First-principles data

## clean copper (111) versus OH-terminated amorphous SiO2 (4.1 OH/nm²), initial uptake of trichloro(cyclopentadienyl)hafnium after the inhibitor bis(dimethylamino)dimethylsilane (100 Pa; a layer with a one-molecule gap in each cell wherever it stays), precursor partial pressure 10 Pa
transition-state theory on rev-vdW-DF2//r2SCAN+rVV10 (no better than guessing on published processes) results
remark: this method missed its lab check on sticking probabilities; first steps on ideal surfaces, not a film's selectivity; one patch of a glass that a learned potential made; the limits are for a further step that takes 1 s or no time; the slab has a lower form; this approach missed its lab check on selectivity; uptake on SiO2 may be too high
lower bound on log10 of the ratio of uptake rates, Cu(111) to SiO2, at 150 °C: -3.2
lower bound on log10 of the ratio of uptake rates, Cu(111) to SiO2, at 250 °C: -4.9
upper bound on log10 of the uptake-rate ratio, Cu(111) to SiO2, at 150 °C: 6.3
upper bound on log10 of the uptake-rate ratio, Cu(111) to SiO2, at 250 °C: 5.6